Calculated properties

[HSE06 + SOC] junction between GaSb₀.₇₅As₀.₂₅ and AlAs, (110) orientation, at the in-plane lattice constant of In₀.₉₃₇₅Al₀.₀₆₂₅P: conduction-band edge of AlAs above that of GaSb0.75As0.25 = 0.00134 eV, valence-band edge of GaSb0.75As0.25 above that of AlAs = 1.14 eV, calculated bandgap of GaSb0.75As0.25 = 0.690 eV, calculated bandgap of AlAs = 1.83 eV
[r²SCAN+rVV10] R3̄m GeSb₂Te₄(0001) covered by Fm3̄m PbSe(111): interfacial work of separation = 0.354 J m-2, shortest distance across the interface = 3.46 Å, dipole-induced potential shift at the interface = -0.217 eV
[r²SCAN+rVV10] Sr-terminated orthorhombic perovskite-structured SrHfO₃(101) with a Ta(110) overlayer (remark: this method failed a lab check: a work of adhesion's change between two substrates): interfacial work of separation = 1.42 J m-2, min(W_sep, 2γ_metal) = 1.42 J m-2, θc = 120 deg
[HSE06 with r²SCAN's spin-orbit shift] WSSe/WTeSe heterobilayer: calculated bandgap of WTeSe = 1.49 eV, calculated bandgap of WSSe = 1.90 eV
[r²SCAN+rVV10] Al₂Si₈C₉O (Cm): ΔHf = -0.50 eV/atom
[r²SCAN+rVV10 with HSE06 band edges] P4₁2₁2 SiO₂(100) on a Fm3̄m CaO(100) substrate, coincidence cell 2: valence-band edge of SiO₂ above that of CaO = -1.48 eV, conduction-band edge of SiO₂ above that of CaO = 0.766 eV
[r²SCAN+rVV10] N-terminated TaN(112̄1) (ε-TaN type) with a CuZn(110) overlayer: interfacial work of separation = 2.10 J m-2, min(W_sep, 2γ_metal) = 2.10 J m-2, θc = 72.6 deg, interfacial separation = 1.27 Å
[r²SCAN+rVV10 with HSE06 band edges] P4/nmm WO₃(001) on a Fm3̄m LiCl(100) substrate: valence-band edge of WO₃ above that of LiCl = -1.32 eV, conduction-band edge of WO₃ above that of LiCl = -7.55 eV
[r²SCAN+rVV10] P4̄m2 AlInAs₂(112) [zincblende (110)] covered by F4̄3m AlAs(110): interfacial work of separation = 1.78 J m-2, shortest distance across the interface = 2.45 Å, dipole-induced potential shift at the interface = 0.0600 eV
[r²SCAN+rVV10] P3̄m1 Mg₃Sb₂(0001) covered by P6₃/mmc Os(0001): shortest distance across the interface = 2.78 Å, dipole-induced potential shift at the interface = 2.78 eV
[r²SCAN+rVV10] Fm3̄m BaO(100) covered by P4/nmm HfSiS(001) (remark: this method failed a lab check: work of separation): interfacial work of separation = 0.423 J m-2
[HSE06 + SOC] In0.8125Ga0.1875As/GaAs0.75Sb0.25 on InP(001): conduction-band edge of GaAs₀.₇₅Sb₀.₂₅ above that of In₀.₈₁₂₅Ga₀.₁₈₇₅As = 0.385 eV, valence-band edge of In₀.₈₁₂₅Ga₀.₁₈₇₅As above that of GaAs₀.₇₅Sb₀.₂₅ = -0.206 eV, calculated bandgap of In₀.₈₁₂₅Ga₀.₁₈₇₅As = 0.421 eV, calculated bandgap of GaAs₀.₇₅Sb₀.₂₅ = 0.600 eV